PBEsol ΔSCF on r²SCAN geometries predicts that Pd on Ga's site in CuAu-I ordered InGaAs2 (P-4m2) (In and Ga in alternate (001) planes (the real alloy is mostly random), charge -1, atom: As with 1 Ga at 2.42 Å, 1 Pd at 2.44 Å and 2 In at 2.63 Å, 2.4 Å from the defect) (remark: such values missed their lab check; one k-point can split like atoms by about 0.3 eV; less sure, as charge may have moved towards the hole) has an As 3d binding energy shift with respect to the pristine bulk of -0.34 eV. r²SCAN ΔSCF gives the (Mg$_{Ga}$ + Ga$_{As}$) complex in zinc-blende GaAs (F$\bar{4}$3m, no. 216) (charge +3, atom: As with 4 Ga at 2.49 to 2.53 Å and 1 Mg at 2.74 Å, 2.7 Å from the defect) (remark: such values missed their lab check; one k-point can split like atoms by about 0.3 eV) an As 3d binding energy shift with respect to the pristine bulk of 0.78 eV, an initial-state contribution to the As 3d core-level shift relative to the perfect crystal of 0.89 eV and a screening contribution to the As 3d binding-energy shift with respect to the pristine crystal of -0.11 eV. r²SCAN ΔSCF on HSE06 geometries predicts that an As atom (bonded to 2 Ga at 2.42 to 2.54 Å, 1 Al at 2.51 Å and 1 In at 2.62 Å; 1.5 Å from the defect's centre; 0.7 Å into the In0.5Ga0.5As from the interface) at an As dangling bond (backed by two Ga and one In) with added F (charge -2; 0.7 Å into the amorphous Al2O3 from the interface) in a stack of Al$_{2}$O$_{3}$-on-In$_{0.5}$Ga$_{0.5}$As heterostructure with (110) substrate orientation (remark: atoms' shifts narrowly missed their lab check; one small model of the interface; the alloy is an ordered stand-in; the passivant doesn't stay bonded at the defect; the defect has rebonded away from its first site) has a ΔBE (As 3d, same atom, with defect minus without) of -1.17 eV. r²SCAN ΔSCF on HSE06 geometries predicts that an As atom (bonded to 3 Ga at 2.43 to 2.44 Å and 1 Al at 2.44 Å; 2.8 Å from the defect's centre; 5.0 Å into the Al0.25Ga0.75As from the interface) at interstitial H (charge -1; 4.8 Å into the Al0.25Ga0.75As from the interface) in a stack of pseudomorphic Al0.25Ga0.75As on GaAs(001) (remark: atoms' shifts narrowly missed their lab check; one small model of the interface; the alloy is an ordered stand-in) has a ΔBE (As 3d, same atom, with defect minus without) of -0.44 eV.